With r²SCAN+rVV10, we obtain for Fe substituting for Mn in Y2MnSe4 (I41/amd) (1 in 4) (remark: doubtful: the cell isn't fully relaxed) an energy of substitution of 1.63 eV.